First-principles data

Crystal; Space group; System; Functional; Electronic density of states near the Fermi level (within about 0.2 eV) [states/eV per atom]
rhombohedral Ge7Si2C; R3m; at 12 gigapascals; GFN1-xTB (tight binding); 0.104